DFT results

At the AM05 level, tetragonal Hf2Cu2PbSiAs2 (P-4m2, #115) shows a volume of 16.9 Å³ per atom.
According to MGGAC, tetragonal intermetallic TiCo4Al3 (I4/mmm, #139) (at 9 GPa) has a density of states within about 0.2 eV of the Fermi level of 0.468 states/eV per atom, a spin polarisation near the Fermi level of 69.82 % and a largest spin moment on one atom of 0.533 μB.
According to HSE, trigonal Pb3Sn3S4Se2 (P3m1, #156) (ε_[11-20] = -1%, uniaxial) (remark: doubtful: the cells may differ in a second way, such as a distortion that only some of them made, so their differences needn't come from the stated change) has a theoretical band gap of 0.41 eV.
According to PBE0, monoclinic Ag2Al2S3Te (C2, #5) (ε_[001] = -0.8%, uniaxial) has a theoretical band gap of 3.30 eV.
At the HSE06+D3(BJ) level, orthorhombic Mo2WSnS8 (molybdenum tungsten tin sulfide) (Amm2, #38) shows a density of states within about 0.4 eV of the Fermi level of 0.262 states/eV per atom.
According to PET-OMAD-S (machine-learned potential), tetragonal intermetallic HfZrInAl (P4mm, #99) has a volume of 19.8 Å³ per atom.
According to r²SCAN, cubic Cu9Se8 (copper selenide) (Fm-3m, #225) (remark: doubtful: it includes the strain energy of another functional's geometry) has a formation energy of -0.17 eV per atom.
According to GGA-PBEsol, tetragonal CsCdCl2Br (P4/mmm, #123) has a shear modulus (Hill average) of 15.15 GPa, a Young's modulus (Hill average) of 39.51 GPa, an elastic constant C11 of 61.22 GPa, an elastic constant C12 of 22.66 GPa and an elastic constant C13 of 18.57 GPa.
At the r²SCAN level, orthorhombic CuPAsN (I212121, #24) shows a lattice constant a of 4.717 Å, a lattice constant b of 5.757 Å, a lattice constant c of 8.597 Å, a density of 5.219 g/cm³ and a mean distance to the nearest neighbour of 1.987 Å.
At the BEEF-vdW level, hexagonal NbSe2 (niobium selenide) (P63mc, #186) (ε_[11-20] = -0.5%, uniaxial) shows a density of states within about 0.4 eV of the Fermi level of 0.745 states/eV per atom.
According to HISS, monoclinic intermetallic Ni2AgCu5 (C2/m, #12) (+1% (010) biaxial strain) has a theoretical band gap of 0.00 eV.
At the r²SCAN level, rhombohedral intermetallic LaNiPd3In (R3m, #160) shows a density of states within about 0.2 eV of the Fermi level of 0.433 states/eV per atom.